Calculated properties

amorphous InGaZnO4, O atom (neighbours Zn at 1.89 Å (which has 4 O), In at 2.14 Å (6 O), Zn at 2.20 Å (5 O), In at 2.21 Å (6 O)), defect-free, quenched sample 3, 1 eV broadening, energy scale calibrated to ZnO's measured peak; LAK with a full core hole on r²SCAN geometries (remark: not checked against measurements; a learned potential made the glass); X-ray absorption cross-section σ at O K-edge peak 1 of 4 0.86 Mb; X-ray absorption cross-section σ at the 2nd of 4 O K-edge peaks 0.82 Mb; O K-edge XAS peak height (absolute cross section, 3rd of 4 peaks) 0.74 Mb; O K-edge absorption cross section at the 4th of 4 peaks 0.59 Mb